First-principles data

## ZrO2 in non-crystalline form, reaction Zr-O + HBr → Zr-Br + H-O of one molecule with one Zr-O bond, product structure, from one representative bond of length 2.05 Å between the attacked Zr (bound to 7 O) and the departing O (bound to 3 Zr, at 98° and 140° to the bond)
r²SCAN+rVV10 results
remark: a learned potential made the glass; other bonds change too; the molecule falls apart with no barrier; the attacked bond doesn't fully break
separation between the Zr under attack and the departing O: 2.23 Å
distance between the attacked Zr and the Br of the molecule: 2.68 Å
separation between the incoming molecule's Br and the transferred H: 2.61 Å
d(O_leaving–H_transferred): 0.99 Å